Calculated properties

reduction [WO$_2$Cl$_2$(OH)(H$_2$O)]⁻ + e⁻ → [WOCl$_2$(OH)$_3$]²⁻ in water; PBE0-D3(BJ)/SMD//B3LYP-D4 with 12 explicit outer waters (remark: the method's mean absolute error on like measurements is 0.19 V); standard redox potential (vs. SHE): -0.54 V
sapphire (Al$_2$O$_3$), Y$_{Al}$–Cl$_{O}$ complex, charge +2, spin 1/2, about C1 symmetry, nucleus: Al with 5 O at 1.78 to 2.02 Å, 2.37 Å from the atom with the most spin; HSE06; aluminum-27 nuclear quadrupole coupling eQV_zz/h: -8.16 MHz; EFG asymmetry (V$_{xx}$ − V$_{yy}$)/V$_{zz}$: 0.89; N↑ − N↓ in the atom's Voronoi cell: -0.004 electrons; l = 0 projected spin population in the atom's PAW sphere: -0.002 electrons; integrated p spin density inside the atomic PAW sphere: -0.003 electrons
monoclinic ZrO$_2$ in P2$_1$/c, Ti$_{Zr}$–Ge$_{Zr}$ complex, charge +1, spin 1/2, about C1 symmetry, nucleus: Ge with 5 O at 1.86 to 1.97 Å, part of the defect, 2.82 Å from the atom with the most spin; HSE06 (remark: a lower, rearranged state exists); ⁷³Ge NQCC (eQV_zz/h): -25.7 MHz; EFG asymmetry (V$_{xx}$ − V$_{yy}$)/V$_{zz}$: 0.43; N↑ − N↓ in the atom's Voronoi cell: -0.005 electrons; l = 0 projected spin population in the atom's PAW sphere: -0.001 electrons; integrated p spin density inside the atomic PAW sphere: -0.003 electrons; atomic d spin population ρ$_d$ (PAW sphere): -0.001 electrons
zircon-type HfSiO$_4$, La$_{Hf}$ center, charge +1, spin 1, about C1 symmetry, nucleus: Si with 4 O at 1.60 to 1.65 Å, 1.65 Å from the atom with the most spin, mean of 2 alike; HSE06 (remark: the defect's images may have set the spin's place; the isotropic part lacks core polarization); eigenvalue of A(²⁹Si) closest to zero: 11.6 MHz; ²⁹Si A-tensor principal component of second-largest magnitude: 12.8 MHz; ²⁹Si principal hyperfine coupling constant of largest magnitude: 13.2 MHz
zinc-blende InP in F$\bar{4}$3m, P$_{In}$–Cd$_{In}$ complex, charge +1, Cs symmetry, local vibrational mode: the 4th highest of 9 found about its light atoms, mostly of atoms other than the defect's P, in a phonon gap; r²SCAN (remark: its lab check passed, but had no case like this; further local modes may be missing); vibrational frequency in the harmonic approximation: 263 cm^-1
β-Si$_3$N$_4$(0001) (F: 6.0 nm⁻², NH: 6.0 nm⁻²), etch step (*N)2SiF2 + FNO(g) → (*N)SiF3 + *N(NO) (FNO breaking the Si-N back bond; once the site has reacted with 1 HF; the site also has a dative bond to *NH2), A$_{cell}$ = 1.50 nm²; HSE06-D3(BJ)//r²SCAN+rVV10 (remark: not checked against measurements; other bonds change too); ΔE$_{rxn}$ (separated reactants → product, best site found): -0.72 eV
wurtzite ZnO, H$_{i}$–Va$_{Zn}$ complex, spin magnetic moments of 1 and 0 μB in charge states 0 and -1, respectively; HISS (remark: such values missed their lab check); E$_{em}$^vert (e⁻ capture, initial q = 0): 1.18 eV; vertical photoionization energy for electron emission from charge state -1: 3.21 eV; vertical emission energy for radiative hole capture at charge state -1: 0.25 eV; vertical valence-band-to-defect transition energy, initial charge 0: 2.28 eV
gaseous P(NMe2), name: (dimethylamido)phosphorus; binary-encounter-Bethe (BEB) theory on Hartree-Fock orbitals with an ωB97M-V threshold (remark: this method missed its lab check); total electron ionization (EI) cross-section maximum: 11.8 Å²
O interstitial near the amorphous HfO$_2$/amorphous InGaZnO$_4$ interface, 0.7 Å into amorphous InGaZnO$_4$ from interface 2, bonded to 1 Hf + 1 In + 1 O at charge +1 and to 2 Hf + 1 In at charge -2; HSE06 (remark: one site in one model; the glass itself may hold the carrier; the defect moves or rebonds away from this site; this method missed its lab check); trap energy E$_T$ − E$_V$ for the 0/-2 transition, with respect to the a-InGaZnO$_4$ valence band: 2.55 eV; conduction band minimum of amorphous InGaZnO$_4$ minus the (0/-2) charge transition level: 0.07 eV; trap energy E$_T$ − E$_V$ for the 0/-2 transition, with respect to the a-HfO$_2$ valence band: 2.02 eV; conduction band minimum of amorphous HfO$_2$ minus the (0/-2) charge transition level: 3.54 eV
V_N–H complex near the Si$_3$N$_4$/polar GaN interface, 3.9 Å from the Si$_3$N$_4$/Ga-face GaN(0001) interface (interface 1), on the GaN side; TASK (remark: one site in one model; a metastable level in HSE06; the same calculation in HSE06 missed its lab check); energy of the +1/0 transition level relative to the valence-band edge of GaN: 1.32 eV
bare CoSi2(111), ending in a Si-Co-Si trilayer, ordered monolayer of the amine C8H19N (R-NH2 → RNH2*, R = octyl), surface density 5.47 molecules per nm², 2 in each cell; r²SCAN+rVV10 on rev-vdW-DF2 geometries (remark: not checked against measurements); WF of the uncoated surface: 5.34 eV
first TS on the Si–N cleavage pathway for attack of HF together with H$_3$O⁺ on the SiCN model cluster Si(OH)$_3$-NHSi(CH$_3$)$_3$ in water, 3 further explicit waters, etchant at 1 mol/L, its parts already together, associative path; at this point: Si-F forms; B3LYP-D4/C-PCM; length of the Si–N bond to the leaving group: 1.847 Å; modulus of the imaginary frequency ω$_i$: 184 cm^-1; interatomic distance r(Si-F) for the developing bond: 2.340 Å; angle between the forming bond and the leaving-group bond: 172 degrees
amorphous In-Ga-Zn oxide (In:Ga:Zn = 2:1:3), O atom (of those within 4 Å) whose 1s level changes most at an O vacancy (charge 0); r²SCAN with half a core hole (remark: such values missed their lab check; a learned potential made the glass; some sites may ionize in a larger cell; some sites include a lasting rearrangement of the glass); 1σ spread in the O K-edge centroid shift across 27 sites: 0.19 eV; O K-edge absorption centroid shift relative to the same atom without the defect, averaged over the 3 sites coordinated by 2 In and 1 Ga: -0.26 eV; O K-edge absorption centroid shift relative to the same atom without the defect, averaged over the 4 sites coordinated by 2 In and 2 Zn: -0.06 eV; O K-edge NEXAFS centroid shift from the defect-free reference at the same atom, averaged over 5 sites with 1 In, 1 Ga and 2 Zn nearest neighbors: -0.26 eV
F on As's site in free-standing monolayer arsenene (buckled honeycomb); HSE06 (remark: depends on the cell's size; the same atoms are lower as another defect; such values missed their lab check); ε(1+/0) − E$_v$: -0.17 eV; E$_c$ − ε(1+/0): 2.44 eV; Fermi-level position of the +1/0 charge-state transition, with the vacuum level as zero: -6.02 eV
wet-etch step in which aqueous NH$_2$O⁻ breaks the SiH-Si bond at a Si(111)-like corner of the H-capped Si10 cage, 3 additional explicit H₂O, etchant at 1 mol L⁻¹, associative reaction path; r²SCAN-D4/SMD//B3LYP-D4 (remark: this method missed its lab check; no saddle was found, so a constrained structure stands in for it); relative Gibbs energy of TS2 (Si-Si cleavage, 25 °C, separated reactants = 0): 57.1 kJ/mol
Si0.5Ge0.5(100)-(2×1), with one H on each dimer atom, then modified (H replaced by Cl: 1.6 per nm²), recoil ejection of SiCl from the surface, kick along the outward normal to the group SiCl as a whole, which has 3 Si-Ge bonds to the surface and whose Si lies 1.94 Å below the highest atom, 1.22 nm² cell at 0 K, one trajectory after a recoil of 8.05 eV; r²SCAN molecular dynamics; maximum pull-back force F$_{max}$(SiCl): 4.18 eV/Å; Δz(SiCl) at peak force: 1.00 Å; polar ejection angle θ of SiCl at the moment of escape: 47 degrees; in-plane centre-of-mass kinetic energy of the SiCl group as it comes free: 0.40 eV; internal kinetic energy of SiCl at the moment of escape: 0.03 eV; total kinetic energy of the slab atoms at the moment the SiCl comes clear: 0.62 eV
gaseous Cu(nacnac)(NCMe), name: (acetonitrile)(N,N'-dimethyl-2,4-pentanediiminato)copper; ωB97M-V//ωB97X-D3(BJ) (remark: not checked against measurements; the ion is at best metastable); anion vertical electron detachment energy (VEDE): 1.57 eV
w-AlN, S$_{N}$–O$_{N}$ complex, charge +1, spin 1/2, about C1 symmetry, nucleus: N with 4 Al at 1.86 to 1.90 Å, 1.86 Å from the atom with the most spin; DD-PBE0 on HSE06 geometries (remark: this charge is never the stable one); ¹⁴N Fermi contact hyperfine constant: 27.8 MHz; ¹⁴N anisotropic hyperfine constant b (A∥ = a + 2b): 2.45 MHz; ¹⁴N nuclear quadrupole coupling constant: -0.43 MHz; N↑ − N↓ in the atom's Voronoi cell: 0.054 electrons
the reaction TaF5* → TaF4* + F* on Al-terminated Al3Ta(110) precovered with 2.9 I per nm², 1.4 nm² cell; harmonic transition-state theory on r²SCAN+rVV10//rev-vdW-DF2 (remark: the same calculation in rev-vdW-DF2 missed its lab check on clean surfaces' barriers); log10 of the site-normalized backward rate constant in s⁻¹ at unit coverages, 300 °C: 10.8; base-10 logarithm of the reaction probability per incident gas molecule at 300 °C, if not blocked by the layer: 0.0
surface reaction CpAl(N(CH$_3$)$_2$)2(ads) → CpAl(N(CH$_3$)$_2$)(ads) + N(CH$_3$)$_2$(ads) on Al/Ir-terminated IrAl(110); RPBE//rev-vdW-DF2 (remark: an adsorbate's ring lies on the surface, and has nearly left its metal); energy barrier for the surface reaction from the adsorbed initial state: 1.09 eV
interstitial H near the interfaces of HfO$_2$ over SiO$_2$ on Si(110), 1.2 Å into the Si from interface 1, the upper (110) face of Si against SiO2, bonded to 1 O at charge +1, bonded to 1 Si at charge -1; HSE06 (remark: one site in one model; a metastable level; its depth differs with its charge; this method missed its lab check); E$_t$ − E$_v$ (0/-1), Si: 0.98 eV; energy from the 0/-1 defect level up to the conduction band minimum of silicon: 0.15 eV; trap energy E$_T$ − E$_V$ for the 0/-1 transition, with respect to the a-SiO$_2$ valence band: 4.52 eV; conduction band minimum of amorphous SiO$_2$ minus the (0/-1) charge transition level: 2.96 eV; trap energy E$_T$ − E$_V$ for the 0/-1 transition, with respect to the a-HfO$_2$ valence band: 3.83 eV; conduction band minimum of amorphous HfO$_2$ minus the (0/-1) charge transition level: 1.72 eV
sinoite (Si$_2$N$_2$O), C$_{N}$–C$_{N}$ complex, charge -1, spin 1/2, about C1 symmetry, nucleus: C with 3 Si at 1.75 to 1.76 Å, part of the defect, 2.82 Å from the atom with the most spin; HSE06; isotropic HFCC for ¹³C: 53.3 MHz; ¹³C anisotropic hyperfine parameter b (A∥ = a + 2b): 17.1 MHz; N↑ − N↓ in the atom's Voronoi cell: 0.189 electrons; l = 0 projected spin population in the atom's PAW sphere: 0.011 electrons; integrated p spin density inside the atomic PAW sphere: 0.098 electrons
4H-SiC, substitutional vanadium impurity at the Si site neighboring C on the Si site, 4H polytype, charge 0, spin 1/2, on the quasi-cubic site of Si and the quasi-cubic site of Si, about C1 symmetry, nucleus: Si with 4 C at 1.86 to 1.89 Å, 3.13 Å from the atom with the most spin; r²SCAN on HSE06 geometries; N↑ − N↓ in the atom's Voronoi cell: 0.008 electrons
initially bare Ta(110), after adsorbing 1.1 Cl per nm², removal of one surface atom as Ta(g), 0.92 nm² cell; rev-vdW-DF2//r²SCAN+rVV10 (remark: not checked against measurements; an upper bound; r2SCAN+rVV10's magnetism here may be an artefact); energy cost of removal at the easiest site found, with any ligands abstracted from the surface: 9.47 eV
Nb$_4$N$_3$ in I4/mmm, Zn diffusing by the vacancy mechanism, substitutional on the Nb site, paired with V_Nb; r²SCAN (remark: this method missed its lab check); Q at fixed vacancy concentration: 3.41 eV
TaN(001)/a-Al$_2$O$_3$/TaN(001) MIM structure, Al atom (bonded to 5 O at 1.82 to 2.05 Å; 3.1 Å into the amorphous Al2O3 from the electrode's outer plane) in a stack; r²SCAN (remark: one small model of the interface; the stack has a lower, rebuilt form); ground-state net Bader charge on the aluminum atom: 2.58 e; number of electrons gained by the core-ionized atom in bands within ~1 eV of E$_F$: 0.15
diamond (C), W$_{C}$ center, charge -1, spin 1/2, about D2d symmetry, nucleus: W with 12 C at 1.86 to 2.60 Å, part of the defect and with the most spin; PBEsol on HSE06 geometries (remark: transition-metal guests' couplings missed their lab check; the orbital term is left out, and may be large; the isotropic part lacks core polarization); anisotropic ¹⁸³W hyperfine coupling constant b (A∥ = a + 2b): 23.1 MHz
2H-stacked WS$_2$ (P63/mmc) in which osmium substitutes for 4.17% of the tungsten atoms (impurity density 7.7×10²⁰ cm⁻³), bulk layered material, dopants in the neutral charge state, periodically repeated, pristine-host r2SCAN+rVV10 cell, C2v (mm2) point symmetry at the dopant site, without SOC; LAK on r²SCAN+rVV10 geometries (remark: not checked against measurements; the valence band edge is ill-defined); calculated center of gravity of the in-gap impurity band relative to the valence-band maximum: 0.31 eV; calculated lower edge of the in-gap impurity band relative to the VBM: 0.19 eV; calculated E$_{top}$ − E$_{VBM}$ for the impurity band in the gap: 0.38 eV; occupancy of the in-gap impurity band: 100 %; Os-projected weight of the in-gap impurity band: 24 %; projection of the in-gap impurity band onto the atoms adjacent to Os: 12 %
WSi$_2$ in I4/mmm, Rh diffusing interstitially; RPBE on r²SCAN geometries (remark: not checked against measurements); migration energy in the (001) plane: 3.36 eV; upper limit on the migration energy for diffusion in all three dimensions: 3.61 eV
clean 2×1-reconstructed Si(001) surface, band of the Si-Ge stretch of GeH3 bonded to Si (mixed with the motion of the slab's own bonds; one mode per cell) at the reacting site after the step GeH4(g) → GeH3* + H* (at the two atoms of one dimer (bare Si and bare Si)), 2.4 nm² per periodic cell; r²SCAN+rVV10 (remark: the product may have lower forms); vibrational frequency in the harmonic approximation: 417 cm^-1; harmonic frequency with H replaced by D: 395 cm^-1
isolated Ta adatom on a 1T-ZrS$_2$ monolayer; transition-state theory on rev-vdW-DF2 with r²SCAN+rVV10's prefactor (remark: the same calculation in r2SCAN+rVV10 missed its lab check on barriers); site-to-site jump frequency per path along the easiest direction at 25 °C: 0.00016 s⁻¹; site-to-site jump frequency per path along the easiest direction at 100 °C: 0.32 s⁻¹; site-to-site jump frequency per path along the easiest direction at 250 °C: 1900 s⁻¹; site-to-site jump frequency per path along the easiest direction at 400 °C: 230000 s⁻¹
lone Br atom on free-standing monolayer h-BN with one B vacancy whose 3 bordering atoms are exchanged for O; r²SCAN+rVV10 (remark: barely checked against measurements); E(host) + E(free atom) − E(host + atom) at the lowest-energy site: 0.52 eV; deepest-site energy referenced to half the gas-phase Br$_2$ energy, negative if favorable: 0.64 eV; energy of the most stable site referenced to the pristine-sheet adatom: 0.00 eV